Q: What does HSE06 ΔSCF on r²SCAN+rVV10 geometries give for a surface Ga atom (bonded to 3 O, and to O of the adsorbate; 1.3 Å below the adsorbate-free surface's top heavy atom) beside intact adsorbed CO2 on amorphous InGaZnO4 with a surface OH density of 6.9 nm⁻² (θ = 0.86 nm⁻²) (remark: its lab check passed, but had no case like this; one small patch, and a learned potential made the glass; the surface is metastable, as it has a lower form; its calibration, in a metal, may not carry over; at best metastable, as a reacted form is lower; a bond of the surface opens)?
A: The Ga 2p3/2 BE (vs. E_vac of the adsorbate-free surface, one-point calibration to experiment) is 1122.59 eV.

Q: What does PBE0-D3(BJ)//ωB97X-D3(BJ) give for the gas-phase dissociative ionization e⁻ + Co(NO) → Co + NO⁺ + 2 e⁻ (remark: not checked against measurements; the double hybrid and the other functionals disagree; a ground state's spin is unsure; lacks the spin-orbit correction)?
A: The thermochemical threshold Eth(0 K) is 10.88 eV.